* PdCuK2Cl6 (#11): r2SCAN+rVV10 ρ 2.58 g/cm3, cohesive energy Ec 3.19 eV atom⁻¹
* PbBaI4 (#166): vdW-DF-cx ρ 5.54 g/cm3, E_compound − E_competing phases 78 meV atom⁻¹